ZnGaAlGeN4 (I-4); HSE06 hybrid DFT; computed smallest direct band-gap energy Eg,dir 3.42 eV
ScWO4 (C2/m); HSE06 hybrid DFT; computed smallest direct band-gap energy Eg,dir 2.08 eV
PtTiO4 (I41md); r2SCAN+U; computed smallest direct band-gap energy Eg,dir 1.16 eV
AlSiSe3 (P-31m); HSE06 hybrid DFT; computed smallest direct band-gap energy Eg,dir 2.98 eV